Simulation summary

At the rev-vdW-DF2//r²SCAN+rVV10 level, the reaction B(C2H5)3(g) → B(C2H5)2* + C2H5* (dissociative adsorption; B(C2H5)2 goes to the Ga adatom and C2H5 to the Ga rest atom) at an adatom and the nearest rest atom (bare Ga and bare Ga) on clean GaN(0001)-(2×2) surface with Ga adatoms (1.05 nm² cell) (remark: not checked against measurements) shows a ΔE_ads before reaction (negative if bound) of -0.63 eV and a reaction energy from separated reactants to product of -0.31 eV.

According to HSE06-D3(BJ)//r²SCAN+rVV10, the reaction ZrCl4 → ZrCl3* + Cl* (dissociative adsorption) on pristine amorphous InGaZnO4 (1.16 nm² cell) (remark: not checked against measurements; one patch of a glass that a learned potential made) has a pre-reaction adsorption energy (negative = energetically favorable) of -3.86 eV, a reaction energy ΔE (separated reactants → product) of -3.49 eV and a ΔE_rxn relative to the separated reactants, best site found of -4.03 eV.

According to HSE06-D3(BJ)//r²SCAN+rVV10, the reaction Ga(C2H5)3(g) → Ga(C2H5)2* + C2H5* (dissociative adsorption; Ga(C2H5)2 goes to the P atom and C2H5 to the In atom) at two bonded surface atoms (bare In and bare P) on clean (111)A surface of InP with 2×2 reconstruction (1.80 nm² cell) (remark: not checked against measurements) has a ΔE_ads before reaction (negative if bound) of -1.16 eV and a reaction energy from separated reactants to product of -1.84 eV.

At the r²SCAN+rVV10 level, the reaction Ni(CO)4 → Ni(CO)3* + CO* (dissociative adsorption) on uncovered Ta(110) surface (1.23 nm² cell) (remark: not checked against measurements) shows a ΔE_ads before reaction (negative if bound) of -7.54 eV, a reaction energy from separated reactants to product of -7.07 eV and a ΔE_rxn from the separated reactants to the product, at the most favourable site found of -8.54 eV.

According to RPBE//r²SCAN+rVV10, the reaction Al(CH3)3(g) + H* → Al(CH3)2* + CH4(g) (exchange with a surface group; the molecule's C atom bonds to the surface group's H atom, and the rest of the molecule stays on the surface) at a surface In atom on hydrogen-terminated InN(0001) surface (H on three top atoms in four, 1.30 nm² cell) (remark: not checked against measurements; a carrier lies partly on the slab's underside) has a ΔE_ads before reaction (negative if bound) of -0.16 eV.

According to HSE06-D3(BJ)//r²SCAN+rVV10, the reaction CCl4(g) → CCl3* + Cl* (dissociative adsorption; CCl3 goes to the Sb atom and Cl to the Ga atom) at two bonded surface atoms (bare Ga and bare Sb) on clean GaSb(110) (1.58 nm² cell) (remark: not checked against measurements) has a ΔE_ads before reaction (negative if bound) of -0.56 eV and a reaction energy from separated reactants to product of -2.31 eV.

At the HSE06-D3(BJ)//r²SCAN+rVV10 level, the reaction O-Zr(MeCp)2(OMe)* + NH3 → O-Zr(MeCp)2(NH2)* + MeOH (co-reactant's ligand exchange; following O-H* + Zr(MeCp)2Me(OMe) → O-Zr(MeCp)2(OMe)* + CH4; the grafted Zr is bonded to one O of the surface) on SiO2(101) (α-cristobalite, 4.9 single silanols/nm²) (1.63 nm² cell) (remark: not checked against measurements) shows a pre-reaction adsorption energy (negative = energetically favorable) of -0.52 eV, an energy of the separated products relative to the separated reactants of 0.72 eV, a net energy change for adsorption plus surface reaction, starting from separated reactants and excluding product desorption of -0.15 eV and a ΔE for desorption of the volatile product of 0.87 eV.

According to HSE06-D3(BJ)//r²SCAN+rVV10, the reaction Sb(CH3)3(g) → Sb(CH3)2* + CH3* (dissociative adsorption) at the two atoms of one dimer (bare Ge and bare Ge) on otherwise H-terminated Ge(001)-(2×1) (2.56 nm² cell) (remark: not checked against measurements) has a ΔE_ads before reaction (negative if bound) of -1.70 eV and a ΔE_rxn from the separated reactants to the product, at the most favourable site found of -2.60 eV.

According to RPBE//r²SCAN+rVV10, the reaction SnH4(g) → SnH3* + H* (dissociative adsorption) at the two atoms of one dimer (bare Si and bare Si) on unpassivated, adsorbate-free Si(001) surface, 2×1 (2.36 nm² cell) (remark: not checked against measurements) has a ΔE_ads before reaction (negative if bound) of -0.08 eV.

According to RPBE//r²SCAN+rVV10, the reaction Si-N-H* + AlCl3 → Si-N-AlCl2* + HCl (next cycle's ligand exchange; following N-H* + SiCl4 → N-SiCl3* + HCl and then N-SiCl3* + NH3 → N-SiCl2(NH2)* + HCl and then N-SiCl2(NH2)* + NH3 → N-SiCl(NH2)2* + HCl and then N-SiCl(NH2)2* + NH3 → N-Si(NH2)3* + HCl; the grafted Si is bonded to one NH of the surface) on β-Si3N4(0001) (NH2: 6.0/nm², NH: 6.0/nm²) (1.50 nm² cell) (remark: not checked against measurements) has a pre-reaction adsorption energy (negative = energetically favorable) of -1.37 eV, an energy of the separated products relative to the separated reactants of -0.58 eV, a net energy change for adsorption plus surface reaction, starting from separated reactants and excluding product desorption of -0.67 eV and a ΔE for desorption of the volatile product of 0.09 eV.

According to ωB97M-V//r²SCAN+rVV10, the ligand transfer F* + Ga(CH3)3 → CH3* + GaF(CH3)2, which hands CH3 to a top Zr atom (originally bonded to 6 F) on β-ZrF4(-111) (1.80 nm² cell) (remark: not checked against measurements) has an adsorption energy of the reactant in the initial state, negative when bound of -0.62 eV, a net reaction energy including product desorption, relative to the separated reactants of 1.12 eV, an energy change from the separated reactants to the products as adsorbed, desorption not included of -0.59 eV and a desorption energy of the gaseous reaction product of 1.71 eV.

According to ωB97M-V//r²SCAN+rVV10, the reaction H2Se(g) → SeH* + H* (dissociative adsorption; SeH goes to the In atom and H to the As atom) at two bonded surface atoms (bare In and bare As) on clean InAs(110) (1.57 nm² cell) (remark: not checked against measurements) has a ΔE_ads before reaction (negative if bound) of -0.72 eV and a reaction energy from separated reactants to product of -1.09 eV.

According to HSE06-D3(BJ)//r²SCAN+rVV10, the etch step (*C)2(*CF)CF + HF(g) → (*C)2CF2 + *CHF (HF breaking the C-C dimer bond) on diamond(100)-(2×1), with one F on each dimer atom (1.01 nm² cell) (remark: not checked against measurements) has an energy of adsorption before reaction (negative = favourable) of -0.07 eV and a product energy relative to the separated reactants of 5.72 eV.

At the rev-vdW-DF2//r²SCAN+rVV10 level, the reaction GeH4(g) → GeH3* + H* (dissociative adsorption; GeH3 goes to the Al atom and H to the As atom) at two bonded surface atoms (bare Al and bare As) on clean AlAs(110) surface (1.36 nm² cell) (remark: not checked against measurements) shows a pre-reaction adsorption energy (negative = energetically favorable) of -0.40 eV, a reaction energy ΔE (separated reactants → product) of 0.01 eV and a ΔE_rxn relative to the separated reactants, best site found of -0.73 eV.

According to rev-vdW-DF2//r²SCAN+rVV10, the ligand transfer F* + SiHCl(CH3)2 → H* + SiFCl(CH3)2, which hands H to a top Li atom (originally bonded to 5 F) on LiF(100) surface (1.18 nm² cell) (remark: not checked against measurements) has an adsorption energy of the reactant in the initial state, negative when bound of -0.26 eV and a reaction energy with the surface in its lowest-energy configuration found, separated reactants to separated products of 1.19 eV.

According to RPBE//r²SCAN+rVV10, the ligand transfer F* + GeCl4 → Cl* + GeFCl3, which hands Cl to the added Al atom (originally bonded to 5 F) on AlF3/α-AlF3(01-12) with one AlF3 unit added (1.92 nm² cell) (remark: not checked against measurements) has an adsorption energy of the reactant in the initial state, negative when bound of 0.36 eV, an energy change from the separated reactants to the products as adsorbed, desorption not included of 0.73 eV and a reaction energy with the surface in its lowest-energy configuration found, separated reactants to separated products of 0.40 eV.

According to rev-vdW-DF2//r²SCAN+rVV10, the ligand transfer F* + SiHCl(CH3)2 → Cl* + SiHF(CH3)2, which hands Cl to a top Cd atom (originally bonded to 7 F) on CdF2(111) surface (1.50 nm² cell) (remark: not checked against measurements) has an adsorption energy of the reactant in the initial state, negative when bound of -0.41 eV, a net reaction energy including product desorption, relative to the separated reactants of -1.09 eV, an energy change from the separated reactants to the products as adsorbed, desorption not included of -1.40 eV and a desorption energy of the gaseous reaction product of 0.31 eV.

According to HSE06-D3(BJ)//r²SCAN+rVV10, the reaction O-H* + Y(MeCp)3 → O-Y(MeCp)2* + MeCpH (first ligand exchange) on bixbyite Y2O3(111) ALD starting surface with 3.1 bridging hydroxyls (OH) per nm² (1.94 nm² cell) (remark: not checked against measurements) has a ΔE_ads before reaction (negative if bound) of -1.92 eV, an overall reaction energy, from separated reactants to separated products of -0.37 eV, a reaction energy ΔE, separated reactants → separated products, at the most favorable site found of -1.30 eV, an E_rxn with the gaseous product still adsorbed, relative to the separated reactants of -1.39 eV and an energy cost of desorbing the gaseous product from the surface of 1.02 eV.

According to ωB97M-V//r²SCAN+rVV10, the ligand transfer F* + SiH2Cl2 → Cl* + SiH2FCl, which hands Cl to a top Ga atom (originally bonded to 3 F and 2 O) on fluorinated β-Ga2O3(010) with 11.6×10¹⁴ F/cm² (1.37 nm² cell) (remark: not checked against measurements; the surface is metastable, as it has a lower form) has an adsorption energy of the reactant in the initial state, negative when bound of -0.82 eV and an energy change from the separated reactants to the products as adsorbed, desorption not included of -0.96 eV.

At the HSE06-D3(BJ)//r²SCAN+rVV10 level, the ligand transfer O* + Htfac → O-H* + tfac* (tfac = trifluoroacetylacetonate), which hands tfac to a top Hf atom (originally bonded to 6 O) on bare (-111) surface of monoclinic HfO2 (1.31 nm² cell) (remark: not checked against measurements) shows an adsorption energy of the reactant in the initial state, negative when bound of -1.45 eV, a reaction energy relative to the separated reactants of -2.59 eV and a reaction energy relative to the separated reactants, surface in its most stable configuration found of -2.91 eV.

According to RPBE//r²SCAN+rVV10, the reaction Ti(NMe2)4 → Ti(NMe2)3* + NMe2* (dissociative adsorption) on bare AlN(10-10) facet (0.93 nm² cell) (remark: not checked against measurements) has a ΔE_ads before reaction (negative if bound) of -1.48 eV and a reaction energy from separated reactants to product of -1.51 eV.

According to RPBE//r²SCAN+rVV10, the etch step (*Si)GeCl3 + H(g) → *Si• + GeHCl3(g) (H• breaking the last Ge-Si back bond, from the Ge side; once the site has reacted with 2 Cl2) on (2×1) Si0.5Ge0.5(100) with one chlorine atom chemisorbed on each atom of the surface dimers (at a site with one Ge that starts bonded to Cl at 2.18, Cl at 2.18, Cl at 2.20, Cl at 2.77 and Si at 2.53 Å, whose 2.53 Å bond breaks, 1.22 nm² cell) (remark: not checked against measurements; includes the strain of a crowded layer; one random arrangement of the alloy) has an energy of adsorption before reaction (negative = favourable) of 0.03 eV and a reaction energy ΔE at the most favourable site found (isolated reactants to isolated products) of -5.09 eV.

At the RPBE//r²SCAN+rVV10 level, the ligand transfer F* + GaCl3 → Cl* + GaFCl2, which hands Cl to a top La atom (originally bonded to 9 F) on LaF3(0001) (1.33 nm² cell) (remark: not checked against measurements) shows an adsorption energy of the reactant in the initial state, negative when bound of -0.47 eV, a net reaction energy including product desorption, relative to the separated reactants of 0.39 eV, an energy change from the separated reactants to the products as adsorbed, desorption not included of 0.60 eV and a desorption energy of the gaseous reaction product of -0.21 eV.

According to RPBE//r²SCAN+rVV10, the reaction O-H* + Ti(NMe2)4 → O-Ti(NMe2)3* + HNMe2 (first ligand exchange) on bixbyite In2O3(111) ALD starting surface with 3.4 bridging hydroxyls (OH) per nm² (1.78 nm² cell) (remark: not checked against measurements) has a ΔE_ads before reaction (negative if bound) of 1.46 eV and a reaction energy ΔE, separated reactants → separated products, at the most favorable site found of -0.15 eV.

According to RPBE//r²SCAN+rVV10, the ligand transfer F* + TiCl4 → Cl* + TiFCl3, which hands Cl to a top Al atom (originally bonded to 2 O and 2 F; already with 2 Cl in place of as many F) on fluorinated α-Al2O3(0001) with 10.2×10¹⁴ F/cm² (1.37 nm² cell) (remark: not checked against measurements; the starting surface has a lower form) has an adsorption energy of the reactant in the initial state, negative when bound of 0.23 eV.

At the r²SCAN+rVV10 level, the reaction AlCH3(g) + H* → AlH(CH3)* (insertion in a surface bond) at a surface Si atom on 3C-SiC(001) 2×1 covered by H (1.52 nm² cell) (remark: not checked against measurements) shows a ΔE_ads before reaction (negative if bound) of -0.57 eV and a reaction energy from separated reactants to product of -1.84 eV.

At the RPBE//r²SCAN+rVV10 level, the reaction SiH4 → SiH3* + H* (dissociative adsorption) on uncovered Au(111) surface (1.16 nm² cell) (remark: not checked against measurements) shows a ΔE_ads before reaction (negative if bound) of 0.24 eV, a reaction energy from separated reactants to product of 0.52 eV and a ΔE_rxn from the separated reactants to the product, at the most favourable site found of 0.38 eV.

At the HSE06-D3(BJ)//r²SCAN+rVV10 level, the ligand transfer F* + MoO2Cl2 → Cl* + MoO2FCl, which hands Cl to a top Zn atom (originally bonded to 4 F and 1 O) on fluorinated wurtzite ZnO(10-10) with 11.9 F/nm² (1.34 nm² cell) (remark: not checked against measurements; other bonds change too; the surface is metastable, as it has a lower form) shows an adsorption energy of the reactant in the initial state, negative when bound of -0.92 eV, a net reaction energy including product desorption, relative to the separated reactants of -0.52 eV and an energy change from the separated reactants to the products as adsorbed, desorption not included of -0.51 eV.

According to ωB97M-V//r²SCAN+rVV10, the reaction Ga(C2H5)3(g) + H* → Ga(C2H5)2* + C2H6(g) (exchange with a surface group; the molecule's C atom bonds to the surface group's H atom, and the rest of the molecule stays on the surface) at a surface P atom on GaP(001)-(2×2), H-covered (one H on each dimer, 1.18 nm² cell) (remark: not checked against measurements) has a ΔE_ads before reaction (negative if bound) of -1.27 eV, an overall reaction energy, from separated reactants to separated products of -1.48 eV and an E_rxn with the gaseous product still adsorbed, relative to the separated reactants of -1.50 eV.

According to HSE06-D3(BJ)//r²SCAN+rVV10, the reaction O-Ta(NMe2)4* + H2O → O-Ta(NMe2)3(OH)* + HNMe2 (co-reactant's ligand exchange; following O-H* + Ta(NMe2)5 → O-Ta(NMe2)4* + HNMe2; the grafted Ta is bonded to one O of the surface) on hexagonal La2O3(0001) hydroxylated to 10.0 OH/nm² (1.20 nm² cell) (remark: not checked against measurements) has a ΔE_ads before reaction (negative if bound) of -0.81 eV, an overall reaction energy, from separated reactants to separated products of -0.37 eV, a reaction energy ΔE, separated reactants → separated products, at the most favorable site found of -1.11 eV, an E_rxn with the gaseous product still adsorbed, relative to the separated reactants of -0.97 eV and an energy cost of desorbing the gaseous product from the surface of 0.60 eV.